When HgCd₅O₆ (space group C2/m, monoclinic) is calculated with hybrid DFT (HSE06), the theoretical minimum direct energy gap is 0.33 eV and the theoretical band gap in the presence of spin-orbit coupling is 0.23 eV.